| Compound | Space group | Functional | Result | lab value |
|---|---|---|---|---|
| NaNi2AlO6 | Pmm2 | r2SCAN+U+rVV10 | volume per atom 11.1 Å3/atom | - |
| Nd2O3 | P-3m1 | r2SCAN | crystallographic density D<sub>x</sub> 7.21 g/cm³; energy above the convex hull of competing phases 6 meV per atom | density 7.24 g/cm³ (293 K) |
| (100) TaS<sub>2</sub> surface | Ama2 | r2SCAN+rVV10 | E<sub>surf</sub> 0.15 J/m2 | - |
| (10-10) InPF<sub>6</sub> surface | R-3 | r2SCAN | E<sub>surf</sub> 0.11 J/m2 | - |